First-principles data

Crystal  Space group  Theory  Remark  Mixing energy relative to Rb₂Sb₂STe₃ and Cs₂Sb₂STe₃ in the P1 structure [meV/atom]
CsRbSb₂STe₃  P1  hybrid DFT (HSE06)  doubtful: it includes the strain energy of another functional's geometry  -4.907